DFT results

vdW-DF-C09 predicts that Bi4Se3SCl4 (Pm) (remark: doubtful: the cell and its end members may not have kept one structure) has an energy of mixing ΔE_mix (reference states: BiSCl and BiSeCl, both in space group Pnma) of 5.206 meV per atom. vdW-DF-C09 predicts that Bi4SeS3Cl4 (Pm) (remark: doubtful: the cell and its end members may not have kept one structure) has an energy of mixing ΔE_mix (reference states: BiSCl and BiSeCl, both in space group Pnma) of 5.127 meV per atom.